Computed values

hydroxylated (101) face of α-cristobalite SiO$_{2}$ with 4.9 OH nm⁻² present as single silanols, band of the skeletal bend at C bonded to O and Ru (mixed with the skeletal bend at Ru bonded to two C and three O; torsion of OH bonded to Si; the lower in wavenumber of 2 such; one mode per cell) at the reacting site after the step O-Ru(C5H5)(CO)2* + H2O → O-Ru(OH)(CO)2* + CpH (earlier: RuCpEt(CO)2 binds at O-H and loses Et as C2H6), 1.6 nm² supercell by r²SCAN+rVV10 (remark: the product may have lower forms; less sure, as it couples to atoms that were held) -> participation of the named motion in the band 43 %